PtSnHfSe6 (#146), free-standing 2D crystal, 1 layer thick | HSE06+D3(BJ) | mean electron effective mass 0.98 electron masses
MgCu2SiSe3Te (Cm) | PBEsol+U | mean electron effective mass 0.14 electron masses
AcGaF6 (R-3m) | r²SCAN+D4 | mean electron effective mass 0.48 electron masses
Sn2Zn2SiGeO10 (#5) | DFT (PBEsol) | mean electron effective mass 0.29 electron masses
Bi2S2Se (#71) | DFT (LDA) (remark: doubtful) | mean electron effective mass 0.15 electron masses
HgZnBe2S4 (#6) | PBEsol+D3 | mean electron effective mass 0.28 electron masses
Ga3TeSeS (#8), free-standing 2D crystal, 1 layer thick | HISS+SOC | mean electron effective mass 0.24 electron masses
AuBa2P (#166) | HSEsol+SOC | mean electron effective mass 0.32 electron masses